compound & space group & system & functional & remark & surface energy per unit area [J m⁻²] \\
\hline
Li4MgGe (01-14) & P-3m1, no. 164 & - & DFT (r2SCAN) & - & 0.58 \\
A15 trivanadium silicide (310) & Pm-3n, no. 223 & - & DFT (r2SCAN) & - & 2.60 \\
double perovskite Ba2CuOsO6 (213) & - & - & DFT (r2SCAN) & - & 0.68 \\
Zr8Bi (310) & I4/mmm, no. 139 & - & DFT (r2SCAN) & - & 1.54 \\
zirconium nickel stannide half-Heusler (100) & - & no spin & DFT (r2SCAN) & - & 1.97 \\
Be2Si2As3P (20-1) & C2, no. 5 & - & DFT (r2SCAN) & - & 1.13 \\
Hf7SiO16 (101) & P1, no. 1 & - & DFT (r2SCAN) & - & 1.26 \\
Tl4SI2 (010) & Pbam, no. 55 & - & r2SCAN+rVV10 & - & 0.23 \\
Ga8Sb7P (111) & F-43m, no. 216 & - & DFT (r2SCAN) & - & 0.71 \\
Ti9O2N4 & P-3c1 & (11-23) surface & DFT (r2SCAN) & - & 2.06 \\
TlCu2Se2S (100) & Cmc2_1, no. 36 & - & DFT (r2SCAN) & - & 0.34 \\
NaAlPH (01-13) & P3m1, no. 156 & - & DFT (r2SCAN) & - & 0.77 \\
KCoN & P21/c & (011) surface & DFT (r2SCAN) & - & 0.42 \\
antifluorite lithium sulphide (111) & - & - & r2SCAN+rVV10 & - & 0.48 \\
La3CuSiS7 (30-31) & P6_3, no. 173 & - & DFT (r2SCAN) & perhaps lowered by a distortion & 0.75 \\
δ-AuSn (11-22) & - & - & DFT (r2SCAN) & - & 0.66 \\